Relaxed structures from a DFT study of the gas-phase ligand exchange NbCp(CO)4 + Al(CH3)3 → Nb(CH3)(CO)4 + Al(CH3)2Cp

They can include metastable forms and fragments. Learned potentials proposed many of the starting structures.

A free molecule (5 C, 3 H, 1 Nb and 4 O atoms, singlet), relaxed in ωB97X-D3(BJ):
13
pbc="F F F"
Nb -0.197 0.012 0.314
C 1.505 -0.272 1.592
H 1.101 -1.151 2.155
H 1.341 0.626 2.241
H 2.586 -0.412 1.47
C -0.492 1.766 -0.727
O -0.599 2.753 -1.303
C -2.342 0.294 0.175
O -3.469 0.442 0.083
C -0.91 -1.506 -0.882
O -1.256 -2.376 -1.547
C 1.026 -0.066 -1.325
O 1.706 -0.11 -2.246

The reactants' complex (1 Al, 12 C, 14 H, 1 Nb and 4 O atoms, singlet), relaxed in ωB97X-D3(BJ):
32
pbc="F F F"
Nb 0.734 0.141 -2.296
C -1.012 -0.199 -0.666
H -1.856 -0.859 -0.862
C 0.21 -0.579 -0.036
H 0.486 -1.589 0.269
C 1.032 0.581 0.065
H 2.022 0.618 0.52
C 0.324 1.673 -0.502
H 0.665 2.706 -0.535
C -0.942 1.19 -0.955
H -1.738 1.793 -1.391
C 2.755 0.483 -2.708
O 3.863 0.681 -2.916
C 0.778 1.602 -3.781
O 0.79 2.421 -4.582
C 1.542 -1.722 -2.801
O 1.978 -2.748 -3.059
C -0.441 -0.591 -3.859
O -1.104 -0.987 -4.705
Al -0.711 -0.332 2.462
C 1.072 -0.58 3.248
H 1.695 0.329 3.205
H 0.977 -0.848 4.317
H 1.639 -1.401 2.776
C -1.527 1.449 2.448
H -2.368 1.535 1.741
H -0.807 2.252 2.22
H -1.934 1.665 3.454
C -1.848 -1.92 2.248
H -1.298 -2.799 1.869
H -2.262 -2.215 3.23
H -2.711 -1.748 1.583
